Computed values

Task: estimate the rev-vdW-DF2 result for BCl₂* → BCl* + Cl* on Rh(211) (remark: this method missed its lab check).
Answer: activation barrier from the adsorbed reactant 0.00 eV

Task: estimate the rev-vdW-DF2 result for the reaction cyclo[C(CH3)CH2CHCHCHCH]* → PhMe* + H* on Mo(110) (remark: this method missed its lab check).
Answer: activation barrier from the adsorbed reactant 0.08 eV

Task: estimate the rev-vdW-DF2 result for CH₃CH₂CHC* → CH₂CH₂CHC* + H* on Ir(211) (remark: this method missed its lab check).
Answer: activation barrier from the adsorbed reactant 0.38 eV

Task: estimate the RPBE//rev-vdW-DF2 result for the reaction Ru(cod)(CO)* → Ru(cod)* + CO* on Ru(0001) (cod: 1,5-cyclooctadiene) (remark: an earlier saddle may be higher).
Answer: activation barrier from the adsorbed reactant 0.53 eV

Q: What does rev-vdW-DF2 give for the reaction CH3CHOH* → CH2CHOH* + H* on W(110) (remark: this method missed its lab check)?
A: The activation barrier from the adsorbed reactant is 0.36 eV.

Q: What does r2SCAN+rVV10//rev-vdW-DF2 give for AlH(CH₃)₂* → AlH(CH₃)* + CH₃* on the Al/Ni-terminated NiAl(110) surface with 12.8 preadsorbed Al atoms/nm² (slab area 0.94 × 10⁻¹⁴ cm² per cell) (remark: the same calculation in rev-vdW-DF2 missed its lab check on clean surfaces' barriers; the surface itself rearranges)?
A: The activation barrier from the adsorbed reactant is 0.31 eV, the energy of the transition state relative to the gas-phase reactant is -1.17 eV and the energy of the transition state less that on the clean surface, both relative to the gas is 0.61 eV.

Q: What does r2SCAN+rVV10//rev-vdW-DF2 give for the dissociation step *Co(CO)(NO) → *Co(NO) + *CO on the (0001) facet of Co (remark: the same calculation in rev-vdW-DF2 missed its lab check; a ligand is bound by another atom than usual; the top lies below the separated reactants or products)?
A: The activation barrier from the adsorbed reactant is 0.17 eV.

Task: estimate the r2SCAN+rVV10//rev-vdW-DF2 result for the reaction TiCpCl* → TiCl* + (Cp)* on Si-terminated C54-TiSi2(111) (remark: the same calculation in rev-vdW-DF2 missed its lab check; the saddle is mainly another motion than the bond's breaking).
Answer: activation barrier from the adsorbed reactant 1.41 eV

Task: estimate the r2SCAN+rVV10//rev-vdW-DF2 result for CH₃C(O)CHCCH* → CH₃CCHCCH* + O* on Al/Ir-terminated IrAl(110) (remark: the same calculation in rev-vdW-DF2 missed its lab check).
Answer: activation barrier from the adsorbed reactant 1.10 eV

Task: estimate the optB88-vdW//rev-vdW-DF2 result for SiF₂CH₃* → SiFCH₃* + F* on the Si-terminated CoSi₂(111) surface (remark: the same calculation in rev-vdW-DF2 missed its lab check).
Answer: activation barrier from the adsorbed reactant 0.50 eV

Task: estimate the r2SCAN+rVV10//rev-vdW-DF2 result for the reaction BCl3* → BCl2* + Cl* on Cu(111) (remark: the same calculation in rev-vdW-DF2 missed its lab check).
Answer: activation barrier from the adsorbed reactant 0.18 eV and energy of the transition state relative to the gas-phase reactant -0.63 eV

Task: estimate the r2SCAN+rVV10//rev-vdW-DF2 result for the formation of MoBr₃* and Br* from MoBr₄* on the Mo/N-terminated β-Mo₂N(001) slab (remark: the same calculation in rev-vdW-DF2 missed its lab check; may include the slab's own magnetism; it probably has a faster way to split; a reactant or product has no intact minimum).
Answer: activation barrier from the adsorbed reactant 0.79 eV

Task: estimate the r2SCAN+rVV10//rev-vdW-DF2 result for AlCl₂I* → AlClI* + Cl* on the Al-terminated θ-CuAl₂(001) surface (remark: the same calculation in rev-vdW-DF2 missed its lab check).
Answer: activation barrier from the adsorbed reactant 0.40 eV and energy of the transition state relative to the gas-phase reactant -1.57 eV